## YVCoAg (Amm2)
DFT-PBE results
density of states within about 0.2 eV of the Fermi level: 0.678 states/eV per atom
mean Fermi velocity: 1.961 10⁵ m/s

## ZnHgTe2 (P4/mmm)
DFT-r2SCAN results
formation energy: -0.11 eV/atom

## SnO2 (I4/m)
DFT-PBEsol results
formation energy: -1.49 eV/atom
experiment: SnO2 (rutile, P42/mnm): formation enthalpy = -138.8 kcal/mol

## InGa4P5 (Imm2), +3% uniaxial deformation along [100]
DFT-PBE results
hole mass (harmonic mean over directions): 0.176 m_e
energy relative to the unstrained cell: 6.597 meV/atom
uniaxial stress, positive in tension: 3.274 GPa

## Al3NP2 (P3m1), -3% (0001) biaxial strain
DFT-r2SCAN results
lowest optical phonon at the zone centre (negative if imaginary): 94.93 cm⁻¹

## Sc3GaAlN5 (Cm)
DFT-r2SCAN results
calculated band gap: 1.06 eV

## TiZrC2 (P6_3mc)
PET-OMat-S (machine-learned potential) results
remark: without LO-TO splitting
highest zone-center phonon: 694 cm-1

## GeSi2O6 (C2), +2% biaxial strain in the (001) plane
DFT-PBE results
remark: doubtful
hole mass (harmonic mean over directions): 3.550 m_e